Computed values

elementary step Si3H8* → SiH3SiHSiH3* + H* on tetragonal MoSi2(112) (Si termination) with (CH3)3CN pre-adsorbed at 2.4 per nm², 1.65 nm² cell | rev-vdW-DF2 (remark: the barrier may be too low, as DFT didn't follow the whole path) | stretched Si-H bond length in the TS geometry (bond breaking) 2.24 Å | rigid-slab imaginary frequency at the first-order saddle point, given as a positive number 44 cm-1 | transition-state net Bader charge of the adsorbate -0.77 e | zero-point energy correction to the forward activation energy -0.08 eV
Si3H8* → SiH3SiH2SiH2* + H* on Co/Si-terminated CoSi(100) with 1.9 (Cp) per nm² already adsorbed, 1.56 nm² cell | rev-vdW-DF2 | stretched Si-H bond length in the TS geometry (bond breaking) 2.20 Å | rigid-slab imaginary frequency at the first-order saddle point, given as a positive number 447 cm-1 | transition-state net Bader charge of the adsorbate -0.17 e | zero-point energy correction to the forward activation energy -0.06 eV